Computed values

With DD-PBE0 on HSE06 geometries, we obtain for Zr$_{\mathrm{Al}}$-Zr$_{\mathrm{Al}}$ in alpha-Al$_2$O$_3$ [#167] (charge -1, spin 1/2, about Ci symmetry, nucleus: Al with 6 O at 1.85 to 2.00 Å, 2.91 Å from the atom with the most spin, mean of 2 alike) (remark: the isotropic part lacks core polarization) a ²⁷Al isotropic hyperfine coupling constant of 7.24 MHz and a ²⁷Al anisotropic hyperfine constant b (A∥ = a + 2b) of 0.38 MHz.
Calculations on S$_{\mathrm{N}}$-V$_{\mathrm{Al}}$ in AlN (charge 0, spin 1, about Cs symmetry, nucleus: Al with 4 N at 1.88 to 1.89 Å, 1.88 Å from the atom with the most spin, mean of 2 alike) with HSE (remark: the isotropic part lacks core polarization) yield a ²⁷Al isotropic hyperfine coupling constant of -14.7 MHz and a ²⁷Al anisotropic hyperfine constant b (A∥ = a + 2b) of 0.52 MHz.